DFT results

monoclinic zirconia, pair made of Sr substituting for Zr and Ta substituting for Zr, charge -2, spin 1/2, about C1 symmetry, nucleus: Zr with 7 O at 2.06 to 2.27 Å, 3.42 Å from the atom with the most spin / PBEsol on HSE06 geometries (remark: hardly checked against measurements for such a metal; the isotropic part lacks core polarization) / ⁹¹Zr anisotropic hyperfine coupling constant b (A∥ = a + 2b) 0.73 MHz
HZO (Pc, No. 7), pair made of Y substituting for Hf and H in an interstitial position, polar orthorhombic phase, Hf and Zr in alternate (001) planes, charge +1, spin 1/2, about C1 symmetry, nucleus: Zr with 7 O at 2.09 to 2.27 Å, 2.11 Å from the atom with the most spin / DD-PBE0 on HSE06 geometries (remark: the isotropic part lacks core polarization) / ⁹¹Zr anisotropic hyperfine coupling constant b (A∥ = a + 2b) 0.34 MHz